Simulation summary

Task: estimate the r2SCAN+rVV10 result for vanadium at the chromium position in SrMnCr₂O₈ (P-3) (1 out of 6) (remark: not the ground state).
Answer: substitution energy -1.77 eV